At the PBEsol + SOC level, Pt5ZnP (P4/mmm) shows an energy below which phonons contribute half of the electrical resistivity at 77 K of 9.7 meV. At the r2SCAN meta-GGA level, LaAu2 (P6/mmm) shows an energy below which phonons contribute half of the electrical resistivity at 77 K of 5.3 meV. At the PBEsol + SOC level, MgPdPt4Sb (P4/mmm) shows an energy below which phonons contribute half of the electrical resistivity at 77 K of 10 meV. At the r2SCAN meta-GGA level, DyCoC2 (Amm2) shows an energy below which phonons contribute half of the electrical resistivity at 77 K of 16 meV. According to r2SCAN meta-GGA, Tb2PtAl6Si4 (R-3m) has an energy below which phonons contribute half of the electrical resistivity at 77 K of 13 meV. According to PBEsol + SOC, Pt5AgP (P4/mmm) has an energy below which phonons contribute half of the electrical resistivity at 77 K of 10 meV. According to r2SCAN meta-GGA, SrPd (Cmcm) has an energy below which phonons contribute half of the electrical resistivity at 77 K of 8.7 meV. According to r2SCAN meta-GGA, TiGe (Pnma) has an energy below which phonons contribute half of the electrical resistivity at 77 K of 17 meV. At the r2SCAN meta-GGA level, BaPtIn2 (Cmcm) shows an energy below which phonons contribute half of the electrical resistivity at 77 K of 8.4 meV. According to r2SCAN meta-GGA, HfTe3 (P21/m) has an energy below which phonons contribute half of the electrical resistivity at 77 K of 11 meV. At the r2SCAN meta-GGA level, TaNi2 (I4/mmm) shows an energy below which phonons contribute half of the electrical resistivity at 77 K of 15 meV. According to r2SCAN meta-GGA, TmPdSn (P-62m) has an energy below which phonons contribute half of the electrical resistivity at 77 K of 9.5 meV. At the r2SCAN meta-GGA level, CaZn5 (P6/mmm) shows an energy below which phonons contribute half of the electrical resistivity at 77 K of 11 meV. According to r2SCAN meta-GGA, Ru4Al3B2 (P4/mmm) has an energy below which phonons contribute half of the electrical resistivity at 77 K of 18 meV. According to r2SCAN meta-GGA, ScZr3O (Pm-3m) has an energy below which phonons contribute half of the electrical resistivity at 77 K of 16 meV. At the r2SCAN meta-GGA level, D022 TaPd3 shows an energy below which phonons contribute half of the electrical resistivity at 77 K of 15 meV. According to r2SCAN meta-GGA, CaCu2Ge2 (I4/mmm) has an energy below which phonons contribute half of the electrical resistivity at 77 K of 11 meV. At the PBEsol + SOC level, Nb2AuSn (I4/mmm) shows an energy below which phonons contribute half of the electrical resistivity at 77 K of 13 meV. At the PBEsol + SOC level, TiTe4 (P4/mcc) shows an energy below which phonons contribute half of the electrical resistivity at 77 K of 8.7 meV. At the r2SCAN meta-GGA level, Sc3Rh5B2 (P4/mbm) shows an energy below which phonons contribute half of the electrical resistivity at 77 K of 15 meV. At the r2SCAN meta-GGA level, HfRuSb (F-43m) shows an energy below which phonons contribute half of the electrical resistivity at 77 K of 10 meV. According to r2SCAN meta-GGA, CaGaN (P4/nmm) has an energy below which phonons contribute half of the electrical resistivity at 77 K of 12 meV. At the r2SCAN meta-GGA level, full-Heusler MgPd2Sb shows an energy below which phonons contribute half of the electrical resistivity at 77 K of 5.7 meV. At the r2SCAN meta-GGA level, Sc3PtAl3Ge2 (P-62m) shows an energy below which phonons contribute half of the electrical resistivity at 77 K of 15 meV.